Ta at the Σ7 (21-30) symmetric tilt boundary about [0001] in hcp Ru, substituting for Ru, 3.28 solute atoms per nm² by r2SCAN meta-GGA => nearest-neighbour Ta–Ru spacing (minimum) 2.68 Å, Bader charge of the Ta solute 1.40 e, normal expansion relative to the clean grain boundary 0.06 Å